We ran DFT (r2SCAN) on TaV2W3 (P4/mmm, no. 123) and found that its electronic DOS in a window of about ±0.4 eV centered on the Fermi energy is 0.805 states/eV per atom.
We ran mBEEF on Nb3B2 (P4/mbm, no. 127) and found that its electronic DOS in a window of about ±0.4 eV centered on the Fermi energy is 0.300 states/eV per atom.
When Ti2NbMoSe8 (P1, no. 1) is calculated with HSE06+D3(BJ), the electronic DOS in a window of about ±0.4 eV centered on the Fermi energy is 0.233 states/eV per atom.
We ran DFT (r2SCAN) on neutral Nb on the Ir site (Nb_Ir) in Nb2Mo4IrAl (Pm, no. 6) (32-atom cell) and found that its electronic DOS in a window of about ±0.4 eV centered on the Fermi energy is 0.866 states/eV per atom.
When Ru-site Cu (Cu_Ru) (next to 6 Co and 6 Ru) in Ru2Co3Ni2 (R3m, no. 160) (12.5% Cu) is calculated with DFT (PBEsol), the electronic DOS in a window of about ±0.4 eV centered on the Fermi energy is 1.399 states/eV per atom, the near-EF spin polarization is -29.51 %, the total spin magnetic moment of the cell is 22.12 μ_B and the largest on-site spin moment is 1.633 μ_B.
We ran DFT (r2SCAN) on a neutral Mo vacancy (site 2 of 3) in Mo3Rh5 (Amm2) (32-atom cell) and found that its electronic DOS in a window of about ±0.4 eV centered on the Fermi energy is 0.763 states/eV per atom.
When Nb-site Ta (Ta_Nb) (5-fold site) in BaNb4O6 (Cmmm, no. 65) (1 in 12) is calculated with hybrid DFT (HSE06), the electronic DOS in a window of about ±0.4 eV centered on the Fermi energy is 0.159 states/eV per atom.
We ran DFT-LDA on Zr4NiSn (P4/mcc, no. 124) and found that its electronic DOS in a window of about ±0.4 eV centered on the Fermi energy is 1.228 states/eV per atom.
We ran DFT (PBEsol) on Ti substituting for V in V6WSi (Pm-3) (1 in 24) and found that its electronic DOS in a window of about ±0.4 eV centered on the Fermi energy is 0.969 states/eV per atom.
We ran optPBE-vdW on In-site Ge (Ge_In) in HfCoPtIn (R3m, no. 160) (1 in 8) and found that its electronic DOS in a window of about ±0.4 eV centered on the Fermi energy is 0.518 states/eV per atom, its near-EF spin polarization is -0.28 %, its total spin magnetic moment of the cell is 0.162 μ_B and its largest on-site spin moment is 1.196 μ_B.
We ran MS1 on Hf2TaS4Te2 (P3m1, no. 156) and found that its electronic DOS in a window of about ±0.4 eV centered on the Fermi energy is 0.345 states/eV per atom.
We ran HISS on Pd-site Zr (Zr_Pd) in Cu3Au-type PdCu3 (1 in 8) and found that its electronic DOS in a window of about ±0.4 eV centered on the Fermi energy is 0.242 states/eV per atom.
When Ge-site N (N_Ge) (site 3 of 6) in Sn3Ge3Si (Cm, no. 8) (16.7% N) is calculated with DFT-LDA, the electronic DOS in a window of about ±0.4 eV centered on the Fermi energy is 0.206 states/eV per atom.
When N-site As (As_N) (next to 3 Hf and 3 Sc) in Sc3Hf2N4 (C2/m, no. 12) (1 in 12) is calculated with hybrid DFT (HSE06), the electronic DOS in a window of about ±0.4 eV centered on the Fermi energy is 0.267 states/eV per atom.
When neutral interstitial Ga (Ga_i) in In9GaSn2 (P4/mmm, no. 123) (24-atom cell) is calculated with DFT (PBEsol) (remark: doubtful: a label or description may not fit the structure that was computed), the electronic DOS in a window of about ±0.4 eV centered on the Fermi energy is 0.452 states/eV per atom.
We ran mBEEF on Ta3NbV2C6 (P3m1, no. 156) and found that its electronic DOS in a window of about ±0.4 eV centered on the Fermi energy is 0.397 states/eV per atom.
We ran hybrid DFT (HSE06) on Sn-site Sb (Sb_Sn) in GeSi3C3Sn (Pm, no. 6) (1 in 4) and found that its electronic DOS in a window of about ±0.4 eV centered on the Fermi energy is 0.052 states/eV per atom.
When a neutral Ni-on-Mn antisite (next to 6 Fe, 3 Mn, 1 Ni and 2 Pt) in Mn2Fe3PtNi2 (Pm) (32-atom cell) is calculated with r2SCAN+rVV10, the electronic DOS in a window of about ±0.4 eV centered on the Fermi energy is 0.626 states/eV per atom, the near-EF spin polarization is -48.59 %, the total spin magnetic moment of the cell is 69.29 μ_B and the largest on-site spin moment is 3.743 μ_B.
When Sr3Rh2Cu (R-3c) is calculated with DFT (r2SCAN), the electronic DOS in a window of about ±0.4 eV centered on the Fermi energy is 0.582 states/eV per atom.
When HfTiV10 (C2/m, no. 12) is calculated with SOGGA, the electronic DOS in a window of about ±0.4 eV centered on the Fermi energy is 1.611 states/eV per atom.
We ran r2SCAN+SOC on Ga-site Si (Si_Ga) (site 2 of 3) in MgLa2Zn3Ga4 (C222, no. 21) (1 in 12) and found that its electronic DOS in a window of about ±0.4 eV centered on the Fermi energy is 0.303 states/eV per atom.
We ran SOGGA on Sr3Cu2Zn2As4 (P-3m1, no. 164) and found that its electronic DOS in a window of about ±0.4 eV centered on the Fermi energy is 0.106 states/eV per atom.
When a neutral Pd-on-Sr antisite in BaSrMgPd (R3m) (28-atom cell) is calculated with vdW-DF3-opt1, the electronic DOS in a window of about ±0.4 eV centered on the Fermi energy is 0.715 states/eV per atom.
We ran rev-vdW-DF2 on PdSe2 (Pa-3, no. 205) and found that its electronic DOS in a window of about ±0.4 eV centered on the Fermi energy is 0.573 states/eV per atom.